Computed values

formula	space group	functional	shear modulus of elasticity [GPa]	Young's modulus [GPa]
YbBeF₄	I4₁/a	DFT-r2SCAN	41	107
Li₄PdHg₂Cd	I4/mmm	DFT-r2SCAN	16	42
scheelite-type LiLuF₄	-	DFT-r2SCAN	36	95
BaZn₂N₂	P3̄m1	DFT-r2SCAN	71	175
KBF₄	I4̄2m	DFT-r2SCAN	6.9	18.4
EuTiN₂	R3̄m	DFT-r2SCAN	127.8	314
inverse spinel Zn2SnO4	Imma	DFT-r2SCAN	65	173
Zn2(NH2)Cl3	C2	r2SCAN+rVV10	11.4	29
Zr₇TiO₁₆	P1	DFT-r2SCAN	97.7	251
Dy₃Sc₂S₆	C2/m	DFT-PBEsol	53	131
CaHgOCl2	C2/m	r2SCAN+rVV10	12.8	34.5
RbF3	Cmcm	r2SCAN+rVV10	10.7	28.4
filled skutterudite ThFe₄P₁₂	-	DFT-r2SCAN	151	349
Tl₃AsO₄	P3̄	r2SCAN+rVV10	11.2	27
YbAg₅	P6/mmm	DFT-r2SCAN	29	77
CsPbF₃	Amm2	r2SCAN+rVV10	5	14.3